First-principles data

Within MACE-MPA-0 (machine-learned potential), the neutral O vacancy (site 5 of 6) in Hf₃O₈Zr (space group Amm2) (24-atom cell, from the pure elements) is found to have a formation energy E_f of 5.87 eV.

Within PBE, a neutral Hf-on-Mg antisite (site 1 of 2) in Mg4HfN4 (space group P-43m) (36-atom cell, from the pure elements) (remark: doubtful: it includes the strain energy of another functional's geometry) is found to have a formation energy E_f of 1.34 eV.

Within AM05, the neutral O vacancy (site 2 of 3) in Al₂O₃ (space group R3m) (35-atom cell, Al-rich) (remark: doubtful: it includes the strain energy of another functional's geometry) is found to have a formation energy E_f of 1.76 eV.

A neutral Al-on-Li antisite (next to 4 Al and 4 Li) in Li2AgAl (space group F-43m) (32-atom cell, from the pure elements) was studied in LDA (remark: doubtful: it includes the strain energy of another functional's geometry), where its formation energy E_f equals 0.07 eV.